gas-phase ligand exchange WH2Cp2 + SiH2I2 → WHCp2I + SiH3I | ωB97M-V//ωB97X-D3(BJ) (remark: not checked against measurements) | reaction enthalpy at 298 K -12.1 kJ/mol | Gibbs energy of reaction at 100 °C and 1 bar -10.4 kJ/mol | Gibbs energy of reaction at 200 °C and 1 bar -9.7 kJ/mol | Gibbs energy of reaction at 300 °C and 1 bar -9.1 kJ/mol | Gibbs energy of reaction at 400 °C and 1 bar -8.3 kJ/mol
gas-phase protolysis Ru(Me-amd)2(CO)2 + H2O2 → Ru(Me-amd)(OOH)(CO)2 + HMe-amd, HMe-amd: N,N'-dimethylacetamidine, Me-amd: N,N'-dimethylacetamidinate | PBE0-D3(BJ)//ωB97X-D3(BJ) (remark: the same calculation in ωB97M-V missed its lab check on transition metals' reaction enthalpies) | reaction enthalpy at 298 K 67.8 kJ/mol
gas-phase protolysis PtH(CH3)2Cp + H2 → PtH2(CH3)Cp + CH4 | r²SCAN-D4//ωB97X-D3(BJ) (remark: the same calculation in ωB97M-V missed its lab check on transition metals' reaction enthalpies) | reaction enthalpy at 298 K -76.0 kJ/mol
the gas-phase protolysis SiH2I2 + CH3CH2OH → SiH2IOCH2CH3 + HI | ωB97M-V//ωB97X-D3(BJ) | reaction enthalpy at 298 K -32.1 kJ/mol | Gibbs energy of reaction at 100 °C and 1 bar -27.0 kJ/mol | Gibbs energy of reaction at 200 °C and 1 bar -25.2 kJ/mol | Gibbs energy of reaction at 300 °C and 1 bar -23.4 kJ/mol | Gibbs energy of reaction at 400 °C and 1 bar -21.7 kJ/mol
gas-phase reaction AlH(CH$_3$)$_2$ + CH$_3$SH → Al(CH$_3$S)(CH$_3$)$_2$ + H$_2$ | CCSD(T)//ωB97X-D3(BJ) | reaction enthalpy at 298 K -101.5 kJ/mol
gas-phase reaction Ti(OH)$_3$F + H$_2$O → Ti(OH)$_4$ + HF | PBE0-D3(BJ)//ωB97X-D3(BJ) (remark: the same calculation in ωB97M-V missed its lab check on transition metals' reaction enthalpies) | reaction enthalpy at 298 K 51.9 kJ/mol
the gas-phase abstraction Rh(EtCp)(chd) + CH3 → Rh(cyclo[C(CHCH3)CHCHCHCH])(chd) + CH4, chd: 1,3-cyclohexadiene | r²SCAN-D4//ωB97X-D3(BJ) (remark: the same calculation in ωB97M-V missed its lab check on transition metals' reaction enthalpies) | reaction enthalpy at 298 K -74.2 kJ/mol
the gas-phase oxidative addition Ir(CH2CHCH2)(CO)3 + SiH2Cl2 → IrH(CH2CHCH2)(SiHCl2)(CO)3 | ωB97M-V//ωB97X-D3(BJ) (remark: this method missed its lab check on transition metals' reaction enthalpies) | reaction enthalpy at 298 K -69.9 kJ/mol | Gibbs energy of reaction at 100 °C and 1 bar -7.0 kJ/mol | Gibbs energy of reaction at 200 °C and 1 bar 10.7 kJ/mol | Gibbs energy of reaction at 300 °C and 1 bar 28.4 kJ/mol | Gibbs energy of reaction at 400 °C and 1 bar 46.0 kJ/mol